DFT results

Q: What does HSE06 give for the (101̄0) face of Pb₃CdS₂Se₂ [R3̄m] (3.6 Å thick layer)?
A: The electron affinity is 4.04 eV.

Q: What does MACE-MPA-0+D3(BJ) (machine-learned potential) give for Na substituting for Ba in Ba2SrTeO6 [R-3] (1 in 8)?
A: The substitution energy is 3.84 eV.

Q: What does r2SCAN give for an In-for-Rh substitution in Ti₂Rh [I4/mmm] (20% In doping)?
A: The density of states within about 0.4 eV of the Fermi level is 0.624 states/eV per atom.

Task: estimate the LDA+SOC result for a (111) film of YbIn3 (about 8 Å thick, with Sn for the outermost In) (remark: doubtful).
Answer: work function 4.20 eV

Task: estimate the vdW-DF2 result for the (001) face of LaIrGe [P2₁3] (12.9 Å thick layer).
Answer: work function 3.29 eV

Task: estimate the HSE06 result for La2Ag3CuAl4 [P-4m2].
Answer: formation energy -0.38 eV/atom

Task: estimate the PBEsol result for the (001) face of Y₂Se₃ (yttrium sesquiselenide) [Fddd] (6.0 Å thick layer).
Answer: ionization energy 4.95 eV

Task: estimate the r2SCAN result for the neutral Si vacancy (site 2 of 3) in Sn₃Ge₂Si₃ [P3m1] (vs. pure elements, 32 atoms/cell).
Answer: formation energy 1.34 eV